Calculated properties

N2H4* → NH2NH* + H* on Rh(211) precovered with 5.6 Cl/nm², 1.07 nm² surface supercell | rev-vdW-DF2 (remark: this method missed its lab check on clean surfaces' barriers; the layer rearranges into a higher form than its reference, and a lower one may exist; any barrier to entering the layer is left out) | energy of the activated complex relative to the reactant in the gas phase -0.79 eV
reaction Ir(cod)(Cp)* → Ir(cyclo[CCH2CH2CHCHCH2CH2CH])(Cp)* + H* on Ir(111) precovered with 5.6 NH per nm², 1.61 nm² cell, cod: 1,5-cyclooctadiene | RPBE//rev-vdW-DF2 (remark: the layer has a lower arrangement that the search missed; the layer rearranges into a higher form than its reference, and a lower one may exist; the search may have missed a lower arrangement of the layer) | energy of the activated complex relative to the reactant in the gas phase 2.34 eV
surface reaction SiH3N(CH3)2(a) → SiH2N(CH3)2(a) + H(a) on the Si termination of NbSi2(10-12) in the presence of 13.7 preadsorbed Si atoms per nm², 1.53 nm² surface supercell | optB88-vdW//rev-vdW-DF2 (remark: the same calculation in rev-vdW-DF2 missed its lab check on clean surfaces' barriers; the layer has a lower arrangement that the search missed; the barrier may be too high, as the path starts above the reactants' lowest state) | energy of the activated complex relative to the reactant in the gas phase -0.02 eV
surface reaction TiF4(ad) → TiF3(ad) + F(ad) on the Si termination of C54-TiSi2(111) in the presence of 10.3 preadsorbed Cl atoms per nm², 1.36 nm² surface supercell | RPBE//rev-vdW-DF2 (remark: the surface itself rearranges; counts from the reactant's rearranged layer; the top may be too high, as its layer is in a higher form than the reactant's; may include a further rebuilding of the surface; a lower path, on which other bonds change too, may exist; only an estimate, as no saddle converged) | energy of the activated complex relative to the reactant in the gas phase 3.83 eV | change in apparent activation energy relative to the clean surface, both measured from the gas phase 3.15 eV
reaction Ru(C2H5)Cp(CO)2* → RuCp(CO)2* + C2H5* on Ru(10-15) precovered with 4.1 C2H5 per nm², 1.69 nm² surface supercell | r2SCAN+rVV10//rev-vdW-DF2 (remark: the same calculation in rev-vdW-DF2 missed its lab check on clean surfaces' barriers; any barrier to entering the layer is left out) | energy of the activated complex relative to the reactant in the gas phase -1.79 eV
reaction Co(iPr-dad)2* → Co(CH3CH(CH3)NCHCNCH(CH3)CH3)(iPr-dad)* + H* on Co/Si-terminated CoSi(100) precovered with 2.6 CH3 per nm², 1.56 nm² cell, iPr-dad: 1,4-diisopropyl-1,4-diazabutadiene | rev-vdW-DF2 (remark: this method missed its lab check on clean surfaces' barriers; any barrier to entering the layer is left out) | energy of the activated complex relative to the reactant in the gas phase -1.06 eV
decomposition of CH3OH* to CH2OH* + H* over Mo(321) in the presence of coadsorbed cyclopentadienyl (Cp) at 2.4 nm⁻², 1.67 nm² surface supercell | optB88-vdW//rev-vdW-DF2 (remark: the same calculation in rev-vdW-DF2 missed its lab check on clean surfaces' barriers; the layer has a lower arrangement that the search missed; any barrier to entering the layer is left out) | energy of the activated complex relative to the reactant in the gas phase 0.21 eV
reaction Mo(N(CH3)2)4* → Mo(N(CH3)2)3* + N(CH3)2* on Si-terminated tetragonal MoSi2(112) precovered with 4.8 H per nm², 1.65 nm² surface supercell | RPBE//rev-vdW-DF2 (remark: the saddle has no imaginary mode on a rigid slab; the surface itself rearranges; any barrier to entering the layer is left out) | energy of the activated complex relative to the reactant in the gas phase 0.30 eV
reaction CoCp(CO)2* → Co(CO)2* + (Cp)* on Si-terminated CoSi2(111) precovered with 6.1 Co per nm², 1.49 nm² surface supercell | rev-vdW-DF2 (remark: this method missed its lab check on clean surfaces' barriers; DFT didn't follow the whole path) | energy of the activated complex relative to the reactant in the gas phase -2.17 eV
the reaction Al(CH3)2Cl* → Al(CH3)2* + Cl* on Al-terminated θ-CuAl2(001) precovered with 2.2 Me-amd per nm², 1.83 nm² cell, Me-amd: N,N'-dimethylacetamidinate | r2SCAN+rVV10//rev-vdW-DF2 (remark: the same calculation in rev-vdW-DF2 missed its lab check on clean surfaces' barriers; the layer has a lower arrangement that the search missed; counts from the reactant's rearranged layer; the top may be too high, as its layer is in a higher form than the reactant's) | energy of the activated complex relative to the reactant in the gas phase -1.29 eV
the reaction AlH2(acac)* → AlH(acac)* + H* on Al-terminated NiAl(100), acac: acetylacetonate | r2SCAN+rVV10//rev-vdW-DF2 (remark: the same calculation in rev-vdW-DF2 missed its lab check) | energy of the activated complex relative to the reactant in the gas phase -3.64 eV
the reaction Rh(CH2CHCH2)(CO)2* → Rh(CH2CCH2)(CO)2* + H* on Si-terminated MnP-type RhSi(011) (axes b < a < c) precovered with 7.6 CH3 per nm², 1.58 nm² cell | rev-vdW-DF2 (remark: this method missed its lab check on clean surfaces' barriers; the barrier may be far too high, as the path may not begin at the reactant's lowest pose; the layer rearranges into a higher form than its reference, and a lower one may exist; the search may have missed a lower arrangement of the layer; the barrier may be too low, as DFT didn't follow the whole path) | energy of the activated complex relative to the reactant in the gas phase 1.26 eV | change in apparent activation energy relative to the clean surface, both measured from the gas phase 2.27 eV
Cl loss from SiCl4* to give SiCl3* and Cl* on the Si-terminated (112) facet of tetragonal-phase WSi2 already carrying 12.1 O adatoms per nm², 1.24 nm² surface supercell | optB88-vdW//rev-vdW-DF2 (remark: the same calculation in rev-vdW-DF2 missed its lab check on clean surfaces' barriers; the barrier may be too high, as the path starts above the reactants' lowest state; the surface itself rearranges; the layer rearranges into a higher form than its reference, and a lower one may exist; may include a further rebuilding of the surface; the barrier may be too low, as DFT didn't follow the whole path) | energy of the activated complex relative to the reactant in the gas phase 1.33 eV
Ta(CH3)3Cl2* → Ta(CH3)3Cl* + Cl* on TaSi2(10-12), Si-terminated, 6.5 CH3 nm⁻² precoverage, 1.53 nm² surface supercell | RPBE//rev-vdW-DF2 (remark: the saddle has no imaginary mode on a rigid slab; the surface itself rearranges; the layer rearranges into a higher form than its reference, and a lower one may exist) | energy of the activated complex relative to the reactant in the gas phase 4.50 eV
dissociation of adsorbed SiH3N(CH3)2 into adsorbed N(CH3)2 and SiH3 on Si-terminated Mo3Si(110) with 16.3 preadsorbed O atoms per nm², 1.35 nm² surface supercell | RPBE//rev-vdW-DF2 (remark: the barrier may be too high, as the path starts above the reactants' lowest state; the surface itself rearranges; counts from the reactant's rearranged layer; the top may be too high, as its layer is in a higher form than the reactant's; the search may have missed a lower arrangement of the layer; may include a further rebuilding of the surface; any barrier to entering the layer is left out) | energy of the activated complex relative to the reactant in the gas phase 1.91 eV
reaction Al(CH3)2Cl* → Al(CH3)Cl* + CH3* on Al-terminated γ-TiAl(110) precovered with 8.8 Cl per nm², 1.37 nm² surface supercell | optB88-vdW//rev-vdW-DF2 (remark: the same calculation in rev-vdW-DF2 missed its lab check on clean surfaces' barriers; the layer has a lower arrangement that the search missed; the barrier may be far too high, as the path may not begin at the reactant's lowest pose; the saddle has no imaginary mode on a rigid slab; the surface itself rearranges; counts from the reactant's rearranged layer; the top may be too high, as its layer is in a higher form than the reactant's; the search may have missed a lower arrangement of the layer; may include a further rebuilding of the surface; the layer is metastable; the saddle is mainly another motion than the bond's breaking) | energy of the activated complex relative to the reactant in the gas phase 1.63 eV